DFT results

α-cristobalite SiO2(101) surface with 2.4 OSi(CH3)3 and 2.4 OH groups per nm², C atom (in a molecule with no bond to the surface; bonded to H and 2 C; one of 5 alike) of intact adsorbed aniline, areal coverage of 0.61 per square nanometer
functional: r2SCAN ΔSCF on r2SCAN+rVV10 geometries
remark: not checked against measurements; one of several forms of this termination
core-level C 1s binding-energy shift (relative to C bonded to H and 2 C in gaseous aniline, 1.39 and 1.40 Å from its heavy neighbours): -0.76 eV
initial-state part of the C 1s shift (relative to C bonded to H and 2 C in gaseous aniline, 1.39 and 1.40 Å from its heavy neighbours): 0.04 eV
final-state (screening) part of the C 1s shift (relative to C bonded to H and 2 C in gaseous aniline, 1.39 and 1.40 Å from its heavy neighbours): -0.80 eV

half-monolayer (2×1) phase of O in triply coordinated sites on Mo(110), C atom (in C2H6N; bonded to 3 H and N; C-N 1.46 Å) of reacted Ta(NMe2)5 (split into C8H24N4Ta (on Mo and O) and C2H6N (on Mo)), areal coverage of 0.89 per square nanometer
functional: PBEsol ΔSCF on r2SCAN+rVV10 geometries
remark: not checked against measurements; other products may be lower
C 1s CLS vs. C bonded to 3 H and N in gaseous pentakis(dimethylamido)tantalum(V), aligned to the vacuum level by adding the adsorbate-free slab's work function: -0.17 eV

β-Si3N4(0001) with 6.0 NH2 and 6.0 NH per nm², C atom (in C4H10Ga; bonded to 3 H and C; one of 2 alike) of the adsorbed product of the step N-H* + GaEt3 → N-GaEt2* + C2H6, coverage 0.67 per nm²
functional: PBEsol ΔSCF on r2SCAN+rVV10 geometries
remark: not checked against measurements; the product may have lower forms
C 1s XPS chemical shift vs. C bonded to 3 H and one C in gaseous TEGa: -1.68 eV

non-crystalline Al2O3 carrying 7.2 OH per nm² of surface, C atom (bonded to H and 2 C) of intact adsorbed hexafluoroacetylacetone (enol), areal coverage of 0.90 per square nanometer
functional: PBEsol ΔSCF on r2SCAN+rVV10 geometries
remark: not checked against measurements; one small patch, and a learned potential made the glass; the surface is metastable, as it has a lower form; less sure, as electrons probably drifted into a level that the hole pulls down
C 1s binding energy shift vs. C bound to H and 2 C in gaseous hexafluoroacetylacetone: -1.34 eV

bare Ir(111), C atom (in C14H17Ru; bonded to 3 H and C; 3.3 Å above the adsorbate-free surface's top heavy atom) of reacted Ru(EtCp)2 (split into C14H17Ru (on Ir) and H (on Ir)), coverage 0.98 per nm²
functional: PBEsol ΔSCF on r2SCAN+rVV10 geometries
remark: not checked against measurements; other products may be lower
core-level C 1s binding-energy shift (relative to C bonded to 3 H and C in gaseous Ru(EtCp)2, after adding the adsorbate-free surface's work function): -0.40 eV

Ru(0001) surface with a 1/4 ML p(2×2) oxygen adlayer in hcp hollow sites, C atom (in C6H5S; bonded to H and 2 C, and to Ru of the surface; C-C 1.44 to 1.45 Å, C-surface Ru 2.20 Å; one of 3 alike) of reacted PhSH (split into C6H5S (on O and Ru) and H (on Ru)), areal coverage of 0.99 per square nanometer
functional: r2SCAN ΔSCF on r2SCAN+rVV10 geometries
remark: not checked against measurements; other products may be lower
core-level C 1s binding-energy shift (relative to C bonded to H and 2 C in gaseous PhSH, 1.39 and 1.39 Å from its heavy neighbours, after adding the adsorbate-free surface's work function): -1.28 eV
initial-state part of the C 1s shift (relative to C bonded to H and 2 C in gaseous PhSH, 1.39 and 1.39 Å from its heavy neighbours, after adding the adsorbate-free surface's work function): 1.48 eV
final-state (screening) part of the C 1s shift (relative to C bonded to H and 2 C in gaseous PhSH, 1.39 and 1.39 Å from its heavy neighbours, after adding the adsorbate-free surface's work function): -2.76 eV

fluorinated (001) surface of monoclinic HfO2 with a bridging F coverage of 7.6 nm⁻², C atom (in C3H9Si; bonded to 3 H and Si; C-Si 1.86 Å; one of 2 alike) of reacted SiMe3Cl (split into C3H9Si (on O) and Cl (on Hf)), areal coverage of 0.95 per square nanometer
functional: PBEsol ΔSCF on r2SCAN+rVV10 geometries
remark: not checked against measurements; one of several forms of this termination; the surface is metastable, as it has a lower form; other products may be lower
C 1s BE shift referenced to C attached to 3 H and one Si in chlorotrimethylsilane vapor: -0.86 eV

Si(100)-(2×1), with one OH and one H on each dimer, and every OH on the same side of the row, C atom (in C2H4O; bonded to 3 H and C) of reacted MeCHO (inserted into a surface Si-Si bond), coverage 0.85 per nm²
functional: PBEsol ΔSCF on r2SCAN+rVV10 geometries
remark: not checked against measurements; other products may be lower
core-level C 1s binding-energy shift (relative to C bonded to 3 H and C in gaseous MeCHO): -2.14 eV

AlN(0001), with NH2 on three in four of the top Al atoms and NH3 on the rest, C atom (in C4HF5; bonded to F and 2 C, and to N of the surface) of reacted hexafluorobutadiene (split into C4HF5 (with H from the slab, on N) and F (with no bond to the surface)), coverage 1.00 per nm²
functional: HSE06 ΔSCF on r2SCAN+rVV10 geometries
remark: not checked against measurements; the slab has an unscreened polarization field; other products may be lower
core-level C 1s binding-energy shift (relative to C bonded to 2 C and F in gaseous C4F6): -1.84 eV

SiO2 on the polar faces of 4H-SiC (model 4), C atom (bonded to 1 C at 1.57 Å and 3 Si at 1.94 to 1.95 Å; 1.7 Å from the defect's centre; 3.2 Å into the 4H-SiC from the interface at the C face (000-1) of 4H-SiC) at a Si vacancy (charge +1; spin moment 1 μB; 3.9 Å into the 4H-SiC from the interface at the C face (000-1) of 4H-SiC) in a stack
functional: PBEsol ΔSCF on HSE06 geometries
remark: atoms' shifts narrowly missed their lab check; one small model of the interface; the mean of any spin-split line; atoms move off their sites
defect-induced shift in the C 1s binding energy of the same atom: 0.99 eV

bare amorphous InGaZnO4, C atom (bonded to 3 C and Ru; one of 2 alike) of intact adsorbed Ru(EtCp)2, coverage 0.86 per nm²
functional: r2SCAN ΔSCF on r2SCAN+rVV10 geometries
remark: not checked against measurements; one small patch, and a learned potential made the glass; a bond of the surface opens
core-level C 1s binding-energy shift (relative to C bonded to 3 C and Ru in gaseous Ru(EtCp)2): 1.39 eV
initial-state part of the C 1s shift (relative to C bonded to 3 C and Ru in gaseous Ru(EtCp)2): 2.24 eV
final-state (screening) part of the C 1s shift (relative to C bonded to 3 C and Ru in gaseous Ru(EtCp)2): -0.85 eV